Compound & Symmetry & Functional & Result \\
\hline
Ag1 H1 I1 & C2/m, No. 12 & r²SCAN+rVV10 & Bader volume averaged over Ag sites 21.5 Å^3; Bader volume averaged over H sites 9.5 Å^3; Bader volume averaged over I sites 43.0 Å^3 \\
Nb5GaSb2 & I4/mcm & r2SCAN & 5s orbital population per Sb atom (occupied states) 1.3; mean energy of the filled antimony 5s states measured from the Fermi level -10.88 eV; 5p orbital population per Sb atom (occupied states) 3.3; mean energy of the filled antimony 5p states measured from the Fermi level -4.41 eV \\
Ni6 Te1 Y12 & Im-3, No. 204 & r2SCAN & density 5.50 g/cm³ \\
Cu1 Ge1 Zr2 & P21/m, No. 11 & r2SCAN & cell volume per atom 18.3 Å³/atom \\
Ac2 Mn1 Np1 O8 & P-1, No. 2 & r²SCAN shifted to the HSE06 gap & n(589 nm) at 40° from the a axis 2.09; n(589 nm) at 50° from the a axis 2.34; refractive index (589 nm, 24° from c) 2.35 \\
Ag2 F8 Pb1 Sn1 & P2/m, No. 10 & r2SCAN & energy separation between the two highest valence bands 0.22 eV \\
Ag1 La2 Zr1 & P4/mmm, No. 123 & r2SCAN & spectral reflectance R(λ) at 450 nm 62 %; spectral reflectance R(λ) at 550 nm 63 %; spectral reflectance R(λ) at 633 nm 68 %; spectral reflectance R(λ) at 650 nm 69 % \\
Sr2RhPd3Ge4 & P-4m2 & r2SCAN & ΔH_f -0.72 eV per atom \\
C2 Si1 Sn1 Zr4 & P-6m2, No. 187 & r2SCAN & imaginary part of the interband dielectric function at 3 eV 14; imaginary part of the interband dielectric function at 5 eV 9.4 \\
Fe1 O5 Sc1 Sr2 & Cmc21, No. 36 & r²SCAN+U & energy above the convex hull 49 meV per atom; density 4.91 g/cm³ \\
In1 Ni1 Y1 & P-62m, No. 189 & r2SCAN & wavelength at the reflectance minimum 630 nm; reflectance R(λ_dip) 50 % \\
gold(II) sulfate (AuSO4) & Pbca, No. 61 & HSE06 & theoretical lowest direct bandgap 3.12 eV; theoretical band gap in the presence of spin-orbit coupling 3.14 eV; theoretical spin-orbit-corrected direct band-gap energy 3.14 eV \\